non-crystalline InGaZnO4, O atom (bonded to 1 In, 1 Ga and 1 Zn; 3.30 Å from the defect) at an O vacancy holding two H (charge +2; as one H on metal and a hydroxyl; the missing O was bonded to 2 In and 1 Ga; nearest metals Ga at 1.8 Å, In at 2.1 Å, In at 3.0 Å, Ga at 3.7 Å and Ga at 3.7 Å) | DFT (r2SCAN) (remark: not checked against measurements; a learned potential made the glass; without the cell's charged background, about 0.2 eV higher per unit of positive charge; with the core hole its sign may differ) | initial-state O 1s binding-energy shift (relative to its element's mean in the defect-free film) -0.53 eV | initial-state O 1s binding-energy shift (relative to the same atom without the defect) 0.01 eV